DFT results

formula & symmetry & system & functional & remark & result \\
\hline
ordered MgSe0.75S0.25 & #160 & holes & r2SCAN + spin-orbit coupling & - & maximum power factor divided by relaxation time at 300 K 6.7 ×10¹⁰ W/(m K² s); maximum power factor divided by relaxation time at 600 K 20 ×10¹⁰ W/(m K² s); maximum power factor divided by relaxation time at 900 K 37 ×10¹⁰ W/(m K² s) \\
Zn(NO3)2 & #148 & holes & r2SCAN + spin-orbit coupling & The holes are so heavy that they may hop rather than move in bands, which the calculation assumes & S (600 K, doping 1e+18 cm⁻³) 817 uV/K; S (600 K, doping 1e+19 cm⁻³) 618 uV/K; S (600 K, doping 1e+20 cm⁻³) 420 uV/K; S (600 K, doping 1e+21 cm⁻³) 220 uV/K \\
ordered Mg0.5Hg0.5S & #156 & - & r2SCAN meta-GGA & - & static k value 11.4 \\
double perovskite Sr2YSbO6 & - & - & r2SCAN meta-GGA & - & u_rms(Sb) along a at 298 K 0.052 Å; rms vibrational amplitude of Sb in the b direction at 298 K 0.052 Å; rms displacement of Sb along c at 298 K 0.052 Å; u_rms(O) along a at 298 K 0.087 Å; rms vibrational amplitude of O in the b direction at 298 K 0.091 Å; rms displacement of O along c at 298 K 0.089 Å \\